DFT results

Calculations on a neutral Ag vacancy (site 1 of 2) in CrAg₃S₄ (I-42m) (32-atom cell, chemical potentials of the pure elements) with rVV10 (remark: doubtful: it includes the strain energy of another functional's geometry) yield a ΔE_f of 0.51 eV. Calculations on a neutral Se-on-S antisite (site 3 of 3) in W3MoS6Se2 (P-6m2) (36-atom cell, from the pure elements) with HSE06 (remark: doubtful: it includes the strain energy of another functional's geometry) yield a ΔE_f of 0.26 eV. Calculations on neutral Ge on the S site (site 1 of 2) in Ge₄S₂SeTe (R3m) (32-atom cell, chemical potentials of the pure elements) with r²SCAN yield a ΔE_f of 1.70 eV. With GGA-PBEsol, we obtain for a neutral Hf vacancy (8-fold site) in Hf₃Ru₄Fe (P4/mmm) (32-atom cell, chemical potentials of the pure elements) a ΔE_f of 5.12 eV. With r²SCAN, we obtain for a neutral Cd vacancy (site 2 of 3) in Mg₂Cd₃Zn₃S₈ (Pm) (32-atom cell, chemical potentials of the pure elements) a ΔE_f of 4.58 eV. With GGA-PBEsol, we obtain for a neutral Se vacancy in CuHg₂GaSe₄ (I-42m) (32-atom cell, chemical potentials of the pure elements) a ΔE_f of 2.06 eV. With r2SCAN+D3(BJ), we obtain for neutral Pt on the Nb site (site 2 of 5) in Nb₁₄VPt (P4/mmm) (32-atom cell, chemical potentials of the pure elements) a ΔE_f of -1.63 eV. Calculations on neutral In on the Ga site (site 1 of 3) in In₃Ga₃Se₅Te (P3m1) (48-atom cell, chemical potentials of the pure elements) with PBEsol+D3 (remark: doubtful: it includes the strain energy of another functional's geometry) yield a ΔE_f of 0.19 eV. Calculations on a neutral Zn vacancy in MoZn3 (Pm-3m) (32-atom cell, Zn-rich) with GGA-PBEsol (remark: doubtful) yield a ΔE_f of 1.72 eV. Calculations on a neutral As-on-Ga antisite (site 2 of 3) in Ga3P2As (Cc) (36-atom cell, from the pure elements) with GGA-PBEsol yield a ΔE_f of 2.35 eV. Calculations on a neutral Ru vacancy (site 1 of 4) in Ti₃Ru₈Al₅ (I4mm) (32-atom cell, chemical potentials of the pure elements) with HSE06 (remark: doubtful: it includes the strain energy of another functional's geometry) yield a ΔE_f of 2.23 eV. With AM05, we obtain for neutral interstitial S in RaHfS₃ (Amm2) (30-atom cell, chemical potentials of the pure elements) (remark: doubtful: it includes the strain energy of another functional's geometry) a ΔE_f of 2.72 eV. With GGA-PBEsol, we obtain for neutral Ti on the Zr site in Zr₂TiNi₄Sb₄ (I-42m) (33-atom cell, chemical potentials of the pure elements) a ΔE_f of 0.37 eV. Calculations on neutral Te on the Pd site in Pd₃Te₈ (R-3) (33-atom host supercell, Pd-rich regime) with PET-OMAD-S (machine-learned potential) yield a ΔE_f of 2.01 eV. With MACE-MPA-0 (machine-learned potential), we obtain for neutral interstitial Br in Tl₂InBiBr₆ (R3) (30-atom cell, chemical potentials of the pure elements) a ΔE_f of -0.47 eV. With SevenNet-l3i5 (machine-learned potential), we obtain for a neutral Pd vacancy in SrPdMnGe₂ (I-4m2) (25-atom cell, chemical potentials of the pure elements) a ΔE_f of 1.57 eV.